First-principles data

Task: estimate the HSE06 result for Zn₂Mg₂Ba (space group Cmmm).
Answer: cell volume per atom 26.3 Å3/atom

Task: estimate the r2SCAN result for IrMo₂ (space group I4/mmm).
Answer: electron-phonon resistivity at 300 K 11.5 uOhm cm